| formula | symmetry | system | theory | remark | result |
|---|---|---|---|---|---|
| AlAuNb | I4mm | neutral Al vacancy (VAl), 27-site supercell, all Δμ = 0 relative to the elemental phases | PET-MAD-S 1.6 (machine-learned potential) | - | ΔEf 1.8 eV |
| Ga2AgPd2Sc | P-3m1 | (11-20) surface, 8.8 Å thick | DFT-r2SCAN | - | surface energy σ 1.3 J/m2 |
| CrNb | Pm-3m | (110) surface, 4.3 Å thick | DFT-HSE06 | - | average DOS within approximately ±0.2 eV of the Fermi level 0.807 states/eV per atom; spin polarization near the Fermi level -22.79 %; largest local magnetic moment (spin contribution) 3.038 μ_B |
| LaTlI | P-3m1 | - | DFT (LDA) | - | reciprocal of the direction-averaged inverse hole effective mass 0.497 m₀; Hill shear modulus 14.39 GPa; VRH Young's modulus 36.70 GPa; elastic stiffness c11 69.37 GPa; elastic stiffness c12 24.37 GPa |
| GaY8Ge3Te4 | R-3m | - | DFT-HSE06 | - | average DOS within approximately ±0.4 eV of the Fermi level 0.313 states/eV per atom |
| Zn2SeTe | P3m1 | In-for-Zn substitution (InZn) (next to 1 Se and 3 Te), site fraction 1/18 | DFT-PBEsol | doubtful | substitution energy E_sub 1.3 eV |
| Ag2Te2S | C2/m | - | vdW-DF2 | - | average DOS within approximately ±0.2 eV of the Fermi level 0.435 states/eV per atom |
| Hg4CdSe3Te2 | C2 | - | DFT-HSE06 | - | computed occupied-unoccupied gap 0.036 eV |
| GaCuTa4 | I422 | - | DFT-PBEsol | - | average DOS within approximately ±0.4 eV of the Fermi level 0.709 states/eV per atom |
| Al9InSb10 | P1 | neutral In-on-Al antisite (InAl) (site 4 of 9), 40-site supercell, all Δμ = 0 relative to the elemental phases | PET-OMat-S (machine-learned potential) | - | ΔEf 0.1 eV |
| Ca2Li8AsP3 | Pm | - | PET-OMat-S (machine-learned potential) | - | Hill shear modulus 37.23 GPa; VRH Young's modulus 86.59 GPa; Γ-point frequency of the computational cell's topmost phonon branch 486.0 cm-1; mixing energy relative to CaLi4P2 and CaLi4As2 in the R-3m structure 2.014 meV/atom; ν_VRH 0.163; vL (polycrystal) 6.598 km s⁻¹ |
| La2PdSi3 | Fmmm | neutral Si-on-Pd antisite, 24-atom cell, from the pure elements | DFT-r2SCAN | - | ΔEf 1.4 eV |
| Au5Pd6Fe | Cmmm | - | DFT-HSE06 | - | magnetization M 0.4 μ_B/atom |
| Ga2PdSc3 | - | (101) slab, ~9 Å thick ({310} of the parent cubic lattice), outermost Ga replaced by Pb | vdW-DF-cx | - | average DOS within approximately ±0.2 eV of the Fermi level 0.720 states/eV per atom |
| Zr3NbS8 | R-3m | - | r²SCAN+rVV10 | - | average DOS within approximately ±0.4 eV of the Fermi level 0.331 states/eV per atom |
| SnCd2Pb2Se5 | R-3m | (11-20) surface, 4.2 Å thick | DFT-r2SCAN | - | computed band gap 1.8 eV |